First-principles data

An In atom (bonded to 5 O; to 6 O without the defect; 2.66 Å from the defect) at an O vacancy (charge +2; the missing O was bonded to 2 In and 2 Zn; nearest metals In at 2.4 Å, Zn at 2.4 Å, Zn at 2.5 Å, In at 2.7 Å and Ga at 3.4 Å) in amorphous InGaZnO4 with a low mass density of 5.24 g cm⁻³ was studied in r²SCAN (remark: such values missed their lab check, which had only other elements; a learned potential made the glass), where its ¹¹⁵In nuclear quadrupole coupling constant (C_Q) equals 289 MHz and its quadrupolar asymmetry equals 0.48.